WMo₂S₄Se₂ in P3m1, neutral Mo vacancy (next to 6 S), 36-atom cell, μi = μi(pure element) by PET-OMat-S (machine-learned potential) (remark: doubtful: it includes the strain energy of another functional's geometry) → formation energy 6.2 eV